Within DFT (r2SCAN), Pt3Tc (I4/mmm, No. 139) is found to have a Tc 4d PDOS at EF (states/eV/Tc atom) of 0.91 and a Pt 5d PDOS at EF (states/eV/Pt atom) of 0.40.
ThGeS (I4/mmm, No. 139) was studied in DFT (r2SCAN), where its Th 6d PDOS at EF (states/eV/Th atom) equals 0.18, its Th 5f PDOS at EF (states/eV/Th atom) equals 0.16, its Ge 4s PDOS at EF (states/eV/Ge atom) equals 0.041, its Ge 4p PDOS at EF (states/eV/Ge atom) equals 0.22 and its S 3p PDOS at EF (states/eV/S atom) equals 0.025.
Rh5V2Ti (Pbam, No. 55) was studied in DFT (r2SCAN), where its Ti 3d PDOS at EF (states/eV/Ti atom) equals 0.44, its V 3d PDOS at EF (states/eV/V atom) equals 1.69 and its Rh 4d PDOS at EF (states/eV/Rh atom) equals 0.55.
GaPd2Ba5 (I4/mcm, No. 140) was studied in DFT (r2SCAN), where its Ba 5d PDOS at EF (states/eV/Ba atom) equals 0.58, its Pd 4d PDOS at EF (states/eV/Pd atom) equals 0.077, its Ga 4s PDOS at EF (states/eV/Ga atom) equals 0.027 and its Ga 4p PDOS at EF (states/eV/Ga atom) equals 0.72.
Y4NiS3 (P2/c) was studied in DFT (r2SCAN), where its Y 4d PDOS at EF (states/eV/Y atom) equals 0.57, its Ni 3d PDOS at EF (states/eV/Ni atom) equals 0.28 and its S 3p PDOS at EF (states/eV/S atom) equals 0.047.
Cu2NiMg (I4/mmm, No. 139) was studied in DFT (r2SCAN), where its Ni 3d PDOS at EF (states/eV/Ni atom) equals 0.60 and its Cu 3d PDOS at EF (states/eV/Cu atom) equals 0.095.
Hf2ZrRu (P4/mmm) was studied in DFT (r2SCAN), where its Hf 5d PDOS at EF (states/eV/Hf atom) equals 0.75, its Zr 4d PDOS at EF (states/eV/Zr atom) equals 0.99 and its Ru 4d PDOS at EF (states/eV/Ru atom) equals 0.33.
AlRh6V (P4/mmm, No. 123) was studied in DFT (r2SCAN), where its V 3d PDOS at EF (states/eV/V atom) equals 0.71, its Rh 4d PDOS at EF (states/eV/Rh atom) equals 0.65 and its Al 3p PDOS at EF (states/eV/Al atom) equals 0.077.
Within DFT (r2SCAN), Sm-type Gd is found to have a Gd 5d PDOS at EF (states/eV/Gd atom) of 0.64 and a Gd 4f PDOS at EF (states/eV/Gd atom) of 0.019.
Within DFT (r2SCAN), Pt2Sr3 (R-3, No. 148) is found to have a Sr 4d PDOS at EF (states/eV/Sr atom) of 0.37 and a Pt 5d PDOS at EF (states/eV/Pt atom) of 0.099.
La3PTe2 (P-3m1) was studied in r2SCAN+rVV10, where its La 5d PDOS at EF (states/eV/La atom) equals 0.67, its La 4f PDOS at EF (states/eV/La atom) equals 0.13, its P 3p PDOS at EF (states/eV/P atom) equals 0.078, its Te 5s PDOS at EF (states/eV/Te atom) equals 0.003 and its Te 5p PDOS at EF (states/eV/Te atom) equals 0.068.
Within DFT (r2SCAN), CuPt6Co (P4/mmm, No. 123) is found to have a Co 3d PDOS at EF (states/eV/Co atom) of 0.48, a Pt 5d PDOS at EF (states/eV/Pt atom) of 0.78 and a Cu 3d PDOS at EF (states/eV/Cu atom) of 0.19.
Ga2Cu4Ca3 (C2/m, No. 12) was studied in DFT (r2SCAN), where its Ca 3d PDOS at EF (states/eV/Ca atom) equals 0.45, its Cu 3d PDOS at EF (states/eV/Cu atom) equals 0.097, its Ga 4s PDOS at EF (states/eV/Ga atom) equals 0.049 and its Ga 4p PDOS at EF (states/eV/Ga atom) equals 0.91.
Within DFT (r2SCAN), AlZr2C (R-3m, No. 166) is found to have a Zr 4d PDOS at EF (states/eV/Zr atom) of 0.40, an Al 3p PDOS at EF (states/eV/Al atom) of 0.25 and a C 2p PDOS at EF (states/eV/C atom) of 0.062.
TaVRu2 (P4/mmm) was studied in DFT (r2SCAN), where its Ta 5d PDOS at EF (states/eV/Ta atom) equals 0.90, its V 3d PDOS at EF (states/eV/V atom) equals 0.79 and its Ru 4d PDOS at EF (states/eV/Ru atom) equals 0.69.
ZrHf4Sc3 (Pmm2, No. 25) was studied in DFT (r2SCAN), where its Sc 3d PDOS at EF (states/eV/Sc atom) equals 0.63, its Hf 5d PDOS at EF (states/eV/Hf atom) equals 0.85 and its Zr 4d PDOS at EF (states/eV/Zr atom) equals 0.64.